First-principles data

When an interstitial La atom in amorphous hydrogenated silicon carbonitride, a-SiCN:H, containing 39 at.% H (q = +3, ensemble mean over amorphous models, lowest-energy site in each) is calculated with r²SCAN (remark: the glass is a bond-switching model), the QTAIM charge of La is 2.05 e and the total spin moment of the cell is 0 μ_B. We ran r²SCAN on C on the O site (C_O) in hexagonal La2O3 in P-3m1, trigonal (charge state -2, at the O site with 6 La neighbors at 2.73 Å) and found that its average net Bader charge of 6 lanthanum atoms at a distance of 2.7 Å from the defect centre is 1.98 e, its average net Bader charge of 6 oxygen atoms at a distance of 3.2 Å from the defect centre is -1.36 e and its average net Bader charge of 3 oxygen atoms at a distance of 4.0 Å from the defect centre is -1.44 e. When an extra La atom in amorphous SiO2 with one OH group to six Si (charge +1, mean over cells) is calculated with r²SCAN (remark: the glass is a bond-switching model; a saddle is unconfirmed), the La Bader charge, transition-state configuration of migration is 2.21 e, the saddle-point net spin moment for migration is 0 μ_B, the nearest-neighbour distance of La at the migration saddle point is 2.08 Å and the saddle-point strain energy of the amorphous network during migration is 10.21 eV. When an isolated La atom dissolved interstitially in a-C:H (H atomic fraction 36%) (q = +1, ensemble mean over amorphous models, lowest-energy site in each) is calculated with r²SCAN (remark: the glass is a bond-switching model), the QTAIM charge of La is 1.82 e and the total spin moment of the cell is 0 μ_B.